Calculated properties

crystal  symmetry  case  functional  result
Ca3Mg2Cu2P4  P-3m1  -  LDA+SOC  computed energy band gap 0.28 eV
Pb2AgCuS2F2  P-4m2  -  optB88-vdW  computed E_g (direct) 1.607 eV
SnZrBr6  C2/m  -  HSE06+D3  bulk elastic modulus 14 GPa
Pb4HgSe5  I4/mmm  -  GFN1-xTB (tight binding)  lowest zone-center optical phonon frequency (negative if imaginary) 19.61 cm^-1
Ti2ZrMoS8  P2/m  under uniaxial strain of -1.5% in the [100] direction  r2SCAN+rVV10  DOS near E_F (about ±0.4 eV) 0.294 states/eV per atom; spin polarization near the Fermi level 32.60 %; largest local magnetic moment (spin contribution) 1.329 Bohr magnetons
Sn3Pb4Si3  Imm2  -  DFT-PBEsol  volume per atom 32.2 Å³/atom
K4CdAsP  R3m  -  PET-OMat-S (machine-learned potential)  c44 4.72 GPa; Poisson's ratio (Hill) 0.295; aggregate compressional wave velocity V_P 3.277 km s⁻¹; shear sound speed (polycrystalline) 1.766 km s⁻¹; Debye temperature Θ_D from the average sound velocity 174.3 K
Rb2BaCd2Se4  C2/m  -  DFT-PBEsol  ΔE_f -1.13 eV/atom